Calculated properties

With r²SCAN, we obtain for ZnSe (F-43m) with Br replacing 3.12% of the Se atoms (6.9×10²⁰ cm⁻³) (periodic impurity array (q = 0), undoped r2SCAN latt. params., site sym. -43m) (remark: not checked against measurements) a mean radius R_1 of the first coordination shell of Br of 2.680 Å, a displacement Δr of Br relative to the host lattice site of 0.00 Å and an average nearest-neighbor distance of the replaced atom in the undoped crystal of 2.454 Å.